Crystal	Method	d_min (film–substrate) [Å]	Interface dipole (ID) [eV]
R-3m Bi(01-12) on Fm-3m MgO(100)	r²SCAN+rVV10	3.43	0.28
hexagonal LiPd(101̄1)/tetragonal Sr₃SiO₅(110)	r²SCAN+rVV10	1.79	2.28
face-centered cubic Ac(110)/monoclinic PaCl₅(110)	r²SCAN+rVV10	2.90	-2.79
Fd-3m ZrMo2(111) on R-3m Bi2Se3(0001)	r²SCAN+rVV10	2.48	-0.32
rhombohedral B₁₃C₂(011̄2)/monoclinic La₂Si₂O₇(011)	r²SCAN+rVV10	1.47	3.56
cubic Ir(100)/orthorhombic CdP₂(100)	r²SCAN+rVV10	2.36	1.73
cubic Sc₃InN(110)/cubic GaP(110)	r²SCAN+rVV10	2.50	-1.78
cubic HfRu(110)/cubic La₂Hf₂O₇(110)	r²SCAN+rVV10	2.14	1.90
tetragonal MnPd(001)/tetragonal AgLaOS(001)	r²SCAN+rVV10	2.67	0.67
cubic YSb(100)/orthorhombic GeSe(100)	r²SCAN+rVV10	2.83	-0.34
orthorhombic Zr₂Se(100)/tetragonal SnO(001)	r²SCAN+rVV10	2.87	0.02
tetragonal Pt₂Si(101)/tetragonal Sr₄P₂O(001)	r²SCAN+rVV10	2.49	2.41
full-Heusler Co₂FeAl(111)/rhombohedral CrCl₃(0001)	r²SCAN+rVV10	2.28	-1.60
tetragonal Ba₂Nb₅O₉(001)/tetragonal AlInAs₂(001) [zincblende (100)]	r²SCAN+rVV10	2.26	-0.67
P63/mmc Mg(10-10) on Pmn21 AgCd2GaS4(010)	r²SCAN+rVV10	2.43	-1.06
Fm-3m Ag(110) on Cmcm CaPtO3(110)	r²SCAN+rVV10	2.26	-1.76